trigonal ZnRuF7 (P-3) by r2SCAN+rVV10 -> magnetic moment 0.0 μ_B/atom
tetragonal platinous sulfide by derived from DFT (r2SCAN) -> r2SCAN mean-field band gap underlying one-shot GW 0.85 eV
orthorhombic TiRu2P3 (Pnma), spin-unpolarized by r2SCAN+rVV10 -> average volume per atom 14 Å3/atom
rhombohedral BaVO3 (R-3m) by r2SCAN -> bulk modulus B 125 GPa
tetragonal BaCo4Pt2 (P-4) by the learned potential PET-OMATPES, at its own relaxed structure and not DFT's -> equilibrium volume predicted by a machine-learned interatomic potential 15.69 Å3/atom, formation energy from a machine learning potential at its own optimized geometries -0.289 eV atom⁻¹, MLIP energy above competing phases (MLIP-relaxed structures) 104 meV atom⁻¹
monoclinic Pd2HfO5 (P2/m), spin-unpolarized by r2SCAN -> ΔE_f -1.7 eV atom⁻¹
orthorhombic gallium bismide (Pnnm) by r2SCAN+rVV10 -> shear modulus μ 20 GPa, Young's modulus (Y) 50 GPa
tetragonal Cs2MnInF6 (P4_2/mmc) by r2SCAN -> shear modulus μ 20 GPa, Young's modulus (Y) 53 GPa
triclinic S6O18 (P-1) by r2SCAN+D4 -> ΔE_f -1.1 eV atom⁻¹; vs experiment: SO3 (α): formation enthalpy -105.09 kcal/mol (298 K)
YBiIrO5 (P-1) by r2SCAN+rVV10 -> magnetic moment 0.0 μ_B/atom
ZnIn2Te4 (I-4) by r2SCAN+rVV10 -> shear modulus μ 18 GPa, Young's modulus (Y) 45 GPa
orthorhombic WGaSi (Pbcm) by r2SCAN -> magnetic moment 0.0 μ_B/atom